DFT results

iridium germanide (Ir3Ge) (space group Fm-3m) by HSE06 => density of states within about 0.2 eV of the Fermi level 0.936 states/eV per atom, mean Fermi velocity 3.447 10⁵ m/s
ruthenium platinum nickel germanide (RuPt4NiGe4) (space group Amm2) by PBEsol => density of states within about 0.2 eV of the Fermi level 0.496 states/eV per atom, shear modulus (Hill average) 57.19 GPa, Young's modulus (Hill average) 155.8 GPa, Poisson's ratio (Hill average) 0.362, longitudinal speed of sound in a polycrystal 4.436 km/s, transverse speed of sound in a polycrystal 2.063 km/s
holmium iron boride (HoFe3B2) (space group P6/mmm) by PBEsol+SOC (remark: doubtful) => density of states within about 0.2 eV of the Fermi level 1.356 states/eV per atom
Ir-Ti-Al compound Ir3TiAl4 (space group P2/m), lattice parameters set to Ir3CuAl4 values by PBEsol => density of states within about 0.2 eV of the Fermi level 0.404 states/eV per atom
calcium cobalt ruthenium germanide (CaCoRuGe2) (space group I-4m2), +2.4% axial strain along [001] at fixed cross-section by SCAN+rVV10 => density of states within about 0.2 eV of the Fermi level 0.573 states/eV per atom
Mo-Mn-Fe-Ga compound MoMnFeGa (space group F-43m) by WC => density of states within about 0.2 eV of the Fermi level 0.316 states/eV per atom, mean Fermi velocity 2.627 10⁵ m/s
Hf6CuTe2 (space group P-62m) by r2SCAN => density of states within about 0.2 eV of the Fermi level 0.419 states/eV per atom
Sr-Co-Mg-Ga compound SrCoMgGa2 (space group P4/mmm) by TM => density of states within about 0.2 eV of the Fermi level 0.760 states/eV per atom
SrGa4Ge3 (space group P4/mmm) by M06-SX => density of states within about 0.2 eV of the Fermi level 0.310 states/eV per atom
Zr2TaNbGe2 (space group Immm) by r2SCAN (remark: doubtful: the average over energy may be far from the value at the Fermi level itself, and can even change the other way) => density of states within about 0.2 eV of the Fermi level 0.449 states/eV per atom
barium strontium ruthenium oxide (Ba2SrRuO6) (space group R-3) by r2SCAN => density of states within about 0.2 eV of the Fermi level 0.533 states/eV per atom, spin polarisation near the Fermi level 100 %, largest spin moment on one atom 1.435 μB
V-Ta compound V3Ta5 (space group P4/mmm) by HSE06 => density of states within about 0.2 eV of the Fermi level 1.218 states/eV per atom
Sc3NiZn2 (space group P-3m1) by vdW-DF2 => density of states within about 0.2 eV of the Fermi level 0.791 states/eV per atom
lanthanum copper silicide (LaCu2Si) (space group Cmcm) by r2SCAN => density of states within about 0.2 eV of the Fermi level 0.537 states/eV per atom
Pb2CuO2ClBr (space group I4mm) by rSCAN => density of states within about 0.2 eV of the Fermi level 0.145 states/eV per atom
cobalt gold gallium antimonide (Co2Au2GaSb) (space group P-6m2) by PBEsol => density of states within about 0.2 eV of the Fermi level 0.773 states/eV per atom